Al$_{5}$Co$_{4}$V (110) (P4/mmm), 4.0 Å film by hybrid DFT (HSE06) -> E$_{vac}$ − E$_{F}$ 4.51 eV